- Chevrel-phase Mo6YSe8: r2SCAN+DMFT at 600 K with a fixed double counting, paramagnetic paramagnet's gap by DMFT 0.0 eV, mass enhancement by DMFT 1.10, electronic heat capacity coefficient γ by DMFT, per formula unit 24.8 mJ/(mol K²), largest instantaneous local moment along one axis by DMFT 1.69 μB, paramagnet's largest lasting local moment along one axis by DMFT 0.11 μB [measured: band gap 0 eV (a metal, no gap)]
- (120) PdCr4 surface (space group No. 87): r2SCAN+rVV10 work function 4.04 eV